DFT results

We ran transition-state theory on r2SCAN+rVV10 on MoCl5 adsorbed on a full inhibitor layer of aniline (bound by aniline → C6H6N* + ½ H2; 2.7 per nm²) on clean tungsten (110) surface (simulation cell cross-section 1.48 nm²) (remark: not checked against measurements; the inhibitors move aside, over an unknown barrier; with estimated vibrations) and found that its Arrhenius activation energy of molecular desorption (400 °C) is 3.56 eV, its log10 of the prefactor of molecular desorption in s⁻¹ (400 °C) is 18.7, its log10 of the rate constant of molecular desorption in s⁻¹ (250 °C) is -15.6, its log10 of the rate constant of molecular desorption in s⁻¹ (400 °C) is -8.0 and its log10 of the rate constant of molecular desorption in s⁻¹ (550 °C) is -3.1.
We ran transition-state theory on r2SCAN+rVV10 on tetrakis(dimethylamido)hafnium adsorbed on a full inhibitor layer of benzoic acid (bound by PhCOOH + OH* → C7H5O2* + H2O; 5.0 per nm²), less one molecule per cell, on amorphous HfO2 with 6.7 OH per nm² (1.19 nm² cell) (remark: not checked against measurements; one patch of a glass that a learned potential made; with estimated vibrations) and found that its Arrhenius activation energy of molecular desorption (250 °C) is 0.64 eV, its log10 of the prefactor of molecular desorption in s⁻¹ (250 °C) is 19.1, its log10 of the rate constant of molecular desorption in s⁻¹ (150 °C) is 11.4 and its log10 of the rate constant of molecular desorption in s⁻¹ (250 °C) is 12.9.
When hydridodimethylaluminium adsorbed on a-SiO<sub>2</sub> with a surface OH coverage of 4.1 per nm² (simulation cell cross-section 1.45 nm²) is calculated with transition-state theory on rev-vdW-DF2//r2SCAN+rVV10 (remark: not checked against measurements; one patch of a glass that a learned potential made; the slab has a lower form), the Arrhenius activation energy of molecular desorption (250 °C) is 1.11 eV, the log10 of the rate constant of molecular desorption in s⁻¹ (150 °C) is 4.9, the log10 of the rate constant of molecular desorption in s⁻¹ (250 °C) is 7.5, the log10 of the rate constant of molecular desorption in s⁻¹ (350 °C) is 9.2 and the log10 of the rate constant of molecular desorption in s⁻¹ (450 °C) is 10.4.
When bis(cyclopentadienyl)nickel adsorbed on pristine TiN(100) (simulation cell cross-section 1.16 nm²) is calculated with transition-state theory on rev-vdW-DF2//r2SCAN+rVV10 (remark: not checked against measurements; the adsorbed molecule has a nearly broken bond), the Arrhenius activation energy of molecular desorption (250 °C) is 1.88 eV, the log10 of the rate constant of molecular desorption in s⁻¹ (150 °C) is -5.6, the log10 of the rate constant of molecular desorption in s⁻¹ (250 °C) is -1.3, the log10 of the rate constant of molecular desorption in s⁻¹ (350 °C) is 1.6 and the log10 of the rate constant of molecular desorption in s⁻¹ (450 °C) is 3.7.